formula & symmetry & functional & remark & spin magnetic moment μS on the molybdenum atom [μB] \\
\hline
hexagonal Mo5Ge3 & P63/mcm, No. 193 & AM05 & - & 0.00 \\
δ3-MoN & - & HSE06+D3 & - & 0.00 \\
monoclinic MoOCl2 & C2/m, No. 12 & RPBE & it relaxed far from the starting structure & 0.00 \\
cubic GaMo4S8 & - & r2SCAN & - & 0.18 \\
orthorhombic MoBr3 & Pmmn, No. 59 & PBE+D3 & - & 1.55 \\
tugarinovite (MoO2) & - & HSEsol & - & 0.42 \\
monoclinic MoF5 & C2/m, No. 12 & HSE06 & it relaxed far from the starting structure & 0.48 \\
monoclinic Mo2S3 & P21/m, No. 11 & r2SCAN-L & - & 0.10 \\